We ran r2SCAN+rVV10 on Rh4Sc5Si6 [Immm] and found that its volume is 16.2 Å³ per atom.

We ran r2SCAN meta-GGA on Fe7Mn6(20-25) [R-3m] and found that its work function is 4.04 eV.

When InFeLi2O4 [I-4m2] is calculated with r2SCAN+U, with HSE06's ε∞, the static dielectric constant is 29.3.

We ran DD-RSH-CAM on MgCaSiO4 olivine and found that its calculated band gap is 8.87 eV.